First-principles data

A (1 1 0)-oriented surface of Hf$_{3}$Ru$_{2}$Ir intermetallic [P4/mmm] (t$_{film}$ = 9.2 Å) was studied in r²SCAN (remark: doubtful), where its work function equals 4.4 eV. the YMn2Si(11-20) surface [R3m] (11.5 Å thick) was studied in MACE-MPA-0 (machine-learned potential), where its surface energy equals 1.7 J/m2. MoCuAl$_{4}$ intermetallic [P4/mmm] was studied in r2SCAN+SOC, where its density of states within about 0.2 eV of the Fermi level equals 0.448 states/eV per atom. A neutral vacancy on the Mg sublattice (site 2 of 3) in magnesium cadmium mercury sulfide Mg$_{3}$Cd$_{2}$HgS$_{6}$ [Cm] (36-atom host supercell) was studied in r2SCAN+rVV10, where its calculated widest gap near the Fermi level equals 1.880 eV and its calculated gap between filled and empty levels equals 0.000 eV. Within GGA-PBEsol, a (10$\bar{1}$0)-oriented surface of AuIn intermetallic [P6$_{3}$/mmc] (t$_{film}$ = 7.4 Å) is found to have a surface energy of 0.7 J/m2. Within HISS, the (0001) surface of VRu3 [P63/mmc] (6.3 Å film) is found to have a density of states within about 0.2 eV of the Fermi level of 0.709 states/eV per atom. Within GGA-PBEsol, a (1 1 0)-oriented surface of LaYAg$_{2}$ intermetallic [Fm$\bar{3}$m] (t$_{film}$ = 5.2 Å) is found to have a surface energy of 0.9 J/m2. A neutral vacancy on the Mo sublattice (next to 6 N) in Ta$_{2}$Mo$_{2}$CN$_{3}$ [P3m1] (32-atom host supercell) was studied in MS2, where its density of states within about 0.4 eV of the Fermi level equals 0.276 states/eV per atom. The (001) surface of Pt3AgCu8 [C2/m] (12.8 Å film) was studied in HSE06 (remark: doubtful: it includes the strain energy of another functional's geometry), where its surface energy equals 1.4 J/m2. Ru replacing In in CsCl-type RhIn (site fraction 1/16) was studied in PET-OMat-S (machine-learned potential), where its substitution energy equals 2.2 eV. Within r²SCAN, Mg replacing Mn in manganese nickel fluoride MnNiF$_{6}$ [R$\bar{3}$] (site fraction 1/4) is found to have a lattice constant a of 4.926 Å, a lattice constant c of 13.16 Å, a mean distance from the doped site to its 6 nearest neighbours of 1.967 Å and a change in volume per atom of 0.989 %. A (1 0 0)-oriented surface of calcium fluorotitanate [C2/m] (t$_{film}$ = 12.3 Å) was studied in HSEsol (remark: doubtful: it includes the strain energy of another functional's geometry), where its surface energy equals 0.3 J/m2. V$_{3}$Cr$_{2}$Al$_{2}$ intermetallic [R$\bar{3}$m] was studied in r²SCAN (remark: doubtful), where its density of states within about 0.2 eV of the Fermi level equals 0.634 states/eV per atom, its spin polarisation near the Fermi level equals 49.50 % and its largest spin moment on one atom equals 2.390 μB. Within vdW-DF-C09, neutral C at an interstitial site in CaAu$_{2}$Zn$_{5}$ intermetallic [Immm] (24-atom cell, chemical potentials of the pure elements) (remark: doubtful: it includes the strain energy of another functional's geometry) is found to have a formation energy of 2.4 eV. Within LDA, UNi2As2 [P4/nmm] is found to have a net magnetic moment of 0.4 μB/atom. Ti replacing Sc (8-fold site) in Sc$_{4}$Pt$_{3}$Ag intermetallic [R$\bar{3}$m] (site fraction 1/16) was studied in HSE06, where its substitution energy equals 1.0 eV.